DFT results

RPBE on rescaled PBEsol geometries gives atomic nitrogen adsorbed on the (111) surface of cubic Al (Fm-3m, No. 225) (N* on the hcp site in the middle of the terrace (CN = 3 to terrace Al), one adsorbate per 8.5 Å step length, non-reconstructed (332) vicinal slab, 13.1 Å terraces, close-packed B-step with a triangular microfacet) (remark: not checked against measurements) an energy relative to the most stable terrace site of 0.14 eV.
RPBE on rescaled PBEsol geometries predicts that atomic hydrogen adsorbed on the (110) surface of cubic AlRu (Pm-3m, No. 221) (unreconstructed stepped (5 4 -1) slab, [1-11]-oriented steps, terraces 10.9 Å wide, one H adatom every 10.3 Å along the step, bound to 1 Ru at the step base and 1 terrace Ru) (remark: not checked against measurements) has an energy relative to the best terrace site, lower of 2 distinct values of 0.04 eV and an E − E_terrace,min, upper of 2 distinct values of 0.05 eV.
r2SCAN+rVV10 on rescaled PBEsol geometries gives atomic chlorine adsorbed on the (111) surface of cubic Co (Fm-3m, No. 225) (unreconstructed vicinal (332), close-packed B-type steps (triangular microfacet), terrace width 11.3 Å, one Cl per 7.3 Å of step length, Cl in an fcc site at the step, bound to 2 step-edge and 1 terrace Co) (remark: not checked against measurements) an energy relative to the most stable terrace site of -0.20 eV.
r2SCAN+rVV10 on rescaled PBEsol geometries predicts that adsorbed atomic Cl on the (110) surface of W (Im-3m) (unreconstructed, with the step along [1-11], on the vicinal (5 4 -1) surface with terraces 11.6 Å wide, one Cl per 8.2 Å of step, with Cl at the step, bonded to 2 W of the step's edge) (remark: not checked against measurements) has an energy relative to the most stable terrace site of -0.67 eV.